Computed values

## monoclinic Y3RhNi (010) [P21/m], 3.9-Å-thick slab
PBEsol results
surface energy γ: 1.11 J m⁻²

## Zr2Co2Sn [Cmmm], (100) surface, 7.7 Å film
LDA results
surface energy γ: 2.20 J m⁻²

## L12 MnPd3 [Pm-3m], (111) surface, 11.1 Å film
PBEsol results
surface energy γ: 1.71 J m⁻²

## Sr5Mg4Zn [P4/mmm], (101) surface, 4.0 Å film
r2SCAN results
remark: doubtful: it includes the strain energy of another functional's geometry
surface energy γ: 0.62 J m⁻²

## HgPbO3 [R-3], (11-20) surface, 11.6 Å film
r2SCAN results
surface energy γ: 0.81 J m⁻²

## SrGaAlSe4 [P4/nbm], (101) surface, 4.8 Å film
r2SCAN+rVV10 results
surface energy γ: 0.42 J m⁻²

## cubic barium hexafluorostannate (001) [Fm-3m], 4.5-Å-thick slab
PBEsol results
surface energy γ: 0.26 J m⁻²

## orthorhombic In4GaAs2Sb3 (010) [Imm2], 8.9-Å-thick slab
LDA results
remark: doubtful: it includes the strain energy of another functional's geometry
surface energy γ: 0.55 J m⁻²

## tetragonal Sr2CuO2ClI (100) [I4mm], 4.0-Å-thick slab
SevenNet-l3i5 (machine-learned potential) results
surface energy γ: 0.51 J m⁻²

## monoclinic Rb2SrSn2Se4 (010) [C2/m], 6.3-Å-thick slab
HSE06 results
surface energy γ: 0.34 J m⁻²

## orthorhombic Ag2SnSe2Te (010) [Cmc21], 3.8-Å-thick slab
r2SCAN results
surface energy γ: 0.24 J m⁻²

## rhombohedral InAl4AsSb4 (11-20) [R3m], 4.3-Å-thick slab
HSE06 results
surface energy γ: 0.45 J m⁻²

## anti-CdCl2-type dicesium oxide (11-20), 8.3-Å-thick slab
PBEsol results
surface energy γ: 0.19 J m⁻²

## tetragonal MnFe2Pt (100) [I4/mmm], 7.2-Å-thick slab
PBEsol results
remark: not the ground state
surface energy γ: 2.34 J m⁻²

## orthorhombic BaAg2Te2 (010) [Pnma], 4.6-Å-thick slab
PBEsol results
surface energy γ: 0.40 J m⁻²

## orthorhombic Rh3Ga (100) [Pmmn], 4.4-Å-thick slab
PBEsol results
surface energy γ: 1.85 J m⁻²

## cubic Rb3Bi [Fm-3m], (110) surface, 15.8 Å film
r2SCAN+SOC results
remark: doubtful: it includes the strain energy of another functional's geometry
surface energy γ: 0.23 J m⁻²

## cubic VMnFeCo (110) [F-43m], 4.0-Å-thick slab
SevenNet-l3i5 (machine-learned potential) results
surface energy γ: 2.27 J m⁻²

## orthorhombic Ag2GeS2Se (110) [Cmc21], 18.0-Å-thick slab
PBEsol results
surface energy γ: 0.29 J m⁻²

## trigonal MgScCu2Ga2 (11-20) [P-3m1], 8.5-Å-thick slab
r2SCAN results
surface energy γ: 1.44 J m⁻²

## cubic TiVRuSn (110) [F-43m], 8.9-Å-thick slab
r2SCAN results
surface energy γ: 1.96 J m⁻²

## rhombohedral In5P3As2 (11-20) [R-3m], 7.8-Å-thick slab
r2SCAN results
surface energy γ: 0.61 J m⁻²

## cubic RhIn2 (110) [Fm-3m], 11.1-Å-thick slab
optB88-vdW results
remark: doubtful: it includes the strain energy of another functional's geometry
surface energy γ: 1.00 J m⁻²

## rhombohedral CaPdCuZn (11-20) [R3m], 6.4-Å-thick slab
PET-OMat-S (machine-learned potential) results
surface energy γ: 0.91 J m⁻²

## monoclinic TiAlV2C4 (010) [C2/m], 4.4-Å-thick slab
HSEsol results
remark: doubtful: it includes the strain energy of another functional's geometry
surface energy γ: 3.56 J m⁻²

## Fe7Co2 [P-3m1], (10-10) surface, 6.9 Å film
HSE06 results
remark: doubtful: it includes the strain energy of another functional's geometry
surface energy γ: 2.41 J m⁻²

## rhombohedral HfTiN2 (11-20) [R-3m], 4.6-Å-thick slab
PBEsol results
surface energy γ: 3.09 J m⁻²

## tetragonal CoPd3 (100) [I4/mmm], 7.6-Å-thick slab
MEAM (force field) results
surface energy γ: 1.90 J m⁻²

## cubic Ti2RuRh (110) [Fm-3m], 8.6-Å-thick slab
CHGNet 0.3.0 (machine-learned potential) results
surface energy γ: 0.89 J m⁻²

## monoclinic BaCaC2O6 (010) [P21/m], 5.2-Å-thick slab
BEEF-vdW results
remark: doubtful: it includes the strain energy of another functional's geometry
surface energy γ: 0.78 J m⁻²

## tetragonal NaAg2Cl3 (100) [I4/mmm], 7.8-Å-thick slab
MACE-MPA-0 (machine-learned potential) results
surface energy γ: 0.28 J m⁻²

## tetragonal Ag2Sn (100) [I4/mmm], 7.3-Å-thick slab
PET-OMat-S (machine-learned potential) results
surface energy γ: 0.62 J m⁻²